Sn<sub>2</sub>Ge<sub>4</sub>Te<sub>3</sub>Se<sub>3</sub> (Cm); r²SCAN; hole conductivity effective mass (directional harmonic mean) 0.060 m_0
Al<sub>2</sub>Ga<sub>2</sub>In<sub>3</sub>ScO<sub>12</sub> (R3); PW91 (remark: doubtful); hole conductivity effective mass (directional harmonic mean) 3.115 m_0
HfGeSi4N8 (I-4); GGA-PBEsol (remark: doubtful); hole conductivity effective mass (directional harmonic mean) 2.237 m_0
InScO<sub>3</sub> (R3c); GGA-PBE; hole conductivity effective mass (directional harmonic mean) 1.820 m_0; VRH shear modulus G 68.10 GPa; VRH-averaged elastic modulus E 179.2 GPa; elastic stiffness coefficient c<sub>11</sub> 274.7 GPa; elastic stiffness coefficient c<sub>12</sub> 138.2 GPa; elastic stiffness coefficient c<sub>13</sub> 106.1 GPa
ordered Ba<sub>0.5</sub>Sr<sub>0.5</sub>Zr<sub>0.5</sub>Ti<sub>0.5</sub>O<sub>3</sub> (F-43m); GGA-PBE (remark: doubtful); hole conductivity effective mass (directional harmonic mean) 1.246 m_0
Ir<sub>2</sub>FeMnLaAs<sub>12</sub> (P-1); GGA-PBE; hole conductivity effective mass (directional harmonic mean) 0.144 m_0; LaMn<sub>2</sub>Ir<sub>2</sub>As<sub>12</sub>–LaFe<sub>2</sub>Ir<sub>2</sub>As<sub>12</sub> mixing energy (C2/m endmembers as reference) -22.44 meV atom⁻¹
SiO<sub>2</sub> (P6<sub>2</sub>22); r2SCAN+D3(BJ) (remark: doubtful); hole conductivity effective mass (directional harmonic mean) 2.767 m_0
β-GaSe, 2D slab, 2-layer stack; PBE+D3(BJ); hole conductivity effective mass (directional harmonic mean) 2.217 m_0
YLaGeI<sub>2</sub> (R3m); r²SCAN; hole conductivity effective mass (directional harmonic mean) 0.633 m_0
Zn3GaAlN4 (Cc); SCAN; hole conductivity effective mass (directional harmonic mean) 1.091 m_0
ordered In<sub>0.5</sub>Ga<sub>0.5</sub>P<sub>0.5</sub>Sb<sub>0.25</sub>As<sub>0.25</sub> (Pm); r2SCAN+D3(BJ); hole conductivity effective mass (directional harmonic mean) 0.128 m_0
Pb6S5Se (C2/m); GGA-PBE (remark: doubtful); hole conductivity effective mass (directional harmonic mean) 0.110 m_0
ScSbSe<sub>2</sub>Te (R3m); LDA (remark: doubtful: the gap is so narrow that the bands may be inverted); hole conductivity effective mass (directional harmonic mean) 0.166 m_0
ZnNa<sub>6</sub>Se<sub>3</sub>S (P6<sub>3</sub>mc); r²SCAN; hole conductivity effective mass (directional harmonic mean) 0.685 m_0; Na<sub>6</sub>ZnSe<sub>4</sub>–Na<sub>6</sub>ZnS<sub>4</sub> mixing energy (P63mc endmembers as reference) 2.909 meV atom⁻¹
ordered BaTe<sub>0.25</sub>Se<sub>0.75</sub> (Pm-3m); PBE+D4; hole conductivity effective mass (directional harmonic mean) 0.432 m_0; VRH shear modulus G 20.72 GPa; VRH-averaged elastic modulus E 52.17 GPa; frequency of the highest optical mode at Γ in the computed cell 132.9 cm⁻¹; BaTe–BaSe mixing energy (Fm-3m endmembers as reference) 36.32 meV atom⁻¹; Poisson's ratio from the Hill-averaged bulk and shear moduli 0.259
Ti<sub>2</sub>PbBaO<sub>6</sub> (I4mm); r2SCAN+rVV10; hole conductivity effective mass (directional harmonic mean) 0.883 m_0